DFT results

Q: What does r2SCAN give for a (110) slab of inverse perovskite Sc₃AlN?
A: The surface formation energy is 1.93 J/m^2.

Q: What does r2SCAN give for Sc₄CoNi₂ (I4/mmm)?
A: The largest atomic magnetic moment is 1.35 μB, the net magnetization is 0.16 T, the absolute DOS spin polarization at E_F is 32 % and the lowest energy among non-FM spin configurations, referenced to FM is 17 meV per magnetic atom.

Q: What does r2SCAN+rVV10 give for a (130) slab of BaCuScTe₃ (Cmcm)?
A: The ionization energy is 4.14 eV.

Q: What does r2SCAN give for RbCu4S3 (P4/mmm)?
A: The ΔE_f is -0.52 eV/atom.

Task: estimate the r2SCAN result for YRh₄Ga₃ (P4/mmm).
Answer: volumetric mass density 9.83 g/cm^3, signed distance to the hull of all other phases (positive above) 14 meV per atom, cohesive energy 5.10 eV/atom and DOS at E_F 0.21 per eV per atom

Q: What does r2SCAN give for GaAl₄Sb₅ (Imm2)?
A: The high-frequency dielectric constant ε_∞ (r2SCAN) is 10.93.

Q: What does HSE06 give for Na4CoO3 (Cc)?
A: The theoretical smallest direct band-gap energy E_g,dir is 2.82 eV.

Q: What does r2SCAN give for the (211) surface of Gd3Ni6In2 (Im-3m)?
A: The surface formation energy is 1.31 J/m^2.

Q: What does r2SCAN give for a (112̄0) slab of Fe₃Co₂Ga₃ (R3m)?
A: The surface formation energy is 1.48 J/m^2.

Q: What does r2SCAN give for Hf2Sn2C (P-3m1) (remark: the magnetic order is undecided)?
A: The largest atomic magnetic moment is 0.06 μB, the net magnetization is 0.04 T, the absolute DOS spin polarization at E_F is 35 % and the lowest energy among non-FM spin configurations, referenced to FM is 2 meV per magnetic atom.

Q: What does r2SCAN give for a (001) slab of β-indium(III) sulfide?
A: The surface formation energy is 0.25 J/m^2.

Q: What does r2SCAN give for V2Cu3Sb4 (P63/mmc)?
A: The ΔE_f is -0.09 eV/atom.